Formula, Space group, Method, Remark, ΔHf [eV/atom]
Zr₃SSe₄Te, P3m1, PET-OMAD-S (machine-learned potential), doubtful: it includes the strain energy of another functional's geometry, -1.31
Sn₂MgSe₃, P4/nmm, revTPSS, doubtful: it includes the strain energy of another functional's geometry, -0.56
HfZrC2, P4/mmm, DFT-PBEsol, -, -0.98
InHgS, P4/mmm, DFT-r2SCAN, doubtful: it includes the strain energy of another functional's geometry, 0.12
Ca₂BiTaO₆, Pmm2, r2SCAN+rVV10, -, -2.63
PbSb₂O₆ (lead metaantimonate), R-3m, DFT-PBE, -, -1.37
Sn2SeTe, Pmc21, DFT-PBE, doubtful: it includes the strain energy of another functional's geometry, -0.28
TiSnSe₄, Imma, revPBE, doubtful: it includes the strain energy of another functional's geometry, -0.60
Ru₄C, Pm-3m, PET-OMat-S (machine-learned potential), -, 0.39
MoGeSi, Fdd2, MACE-MPA-0 (machine-learned potential), -, -0.26
KNa₂AgO₂, I4mm, DFT-r2SCAN, -, -1.11
Pb3ZnSe4, P3m1, DFT-PBE, doubtful: it includes the strain energy of another functional's geometry, -0.44
Y3Sc3InN7, R3m, DFT-PBE, -, -1.48
Ru2PtNi, Cmmm, DFT-r2SCAN, doubtful: it includes the strain energy of another functional's geometry, 0.17
Ga2ScAlN4, R3m, DFT-PBE, doubtful: it includes the strain energy of another functional's geometry, -0.77
PbCaVO₄, I4mm, DFT-PBE, doubtful: it includes the strain energy of another functional's geometry, -2.17
ordered HgSe₀.₇₅Te₀.₂₅, P3m1, SevenNet-0+D3(BJ) (machine-learned potential), -, -0.16
HfZrTaNb₂N₅, Imm2, DFT-r2SCAN, doubtful: it includes the strain energy of another functional's geometry, -1.48
SnCdSeTe, P4/nmm, PET-OMat-S (machine-learned potential), doubtful: it includes the strain energy of another functional's geometry, -0.36
ordered Hf₀.₅Ti₀.₅Si₀.₅Ge₀.₅, Pmm2, DFT-r2SCAN, doubtful: it includes the strain energy of another functional's geometry, -0.47
InGa3S4, P3m1, rev-vdW-DF2, -, -0.68
Cd₄HfSnO₈, P2/m, DFT-r2SCAN, -, -1.96
SrNb2C2, P2/m, DFT (LDA), doubtful: it includes the strain energy of another functional's geometry, 0.13
AlInGaN₃, I4mm, DFT-PBE, -, -0.17
SrNi5, P6/mmm, DFT-PBEsol, -, 0.01
cubic cesium germanium iodide, -, DFT-PBEsol, -, -1.03
ordered GaP₀.₈Sb₀.₂, I-4m2, DFT-PBEsol, -, -0.31
Ba3SiO, Pm-3m, DFT-PBEsol, -, -1.20
Sr2PtO2S2, Imm2, vdW-DF-C09, -, -1.70
ScCuOTe, Pmm2, DFT-r2SCAN, doubtful: it includes the strain energy of another functional's geometry, -1.55
Cs₄TlF₅, C2/m, DFT-PBEsol, -, -2.72
ordered SnS₀.₅Se₁.₅, P3m1, PET-OMAD-S (machine-learned potential), doubtful: it includes the strain energy of another functional's geometry, -0.36